r²SCAN gives an H atom (of a hydroxyl; nearest O at 0.968 and 1.97 Å; its O has Zn at 2.07 Å (which has 5 O), Zn at 2.13 Å (4 O), In at 2.36 Å (6 O)) at interstitial H (charge +1; as a hydroxyl; nearest metals Zn at 2.5 Å, Zn at 2.5 Å, Zn at 2.7 Å, Zn at 2.7 Å and In at 2.8 Å) in amorphous oxide of In and Zn in the atomic ratio 1:2 (remark: such values missed their lab check, which had only other elements; a learned potential made the glass) a quadrupole coupling C_Q of ²H of 0.288 MHz and a field-gradient asymmetry η of 0.05.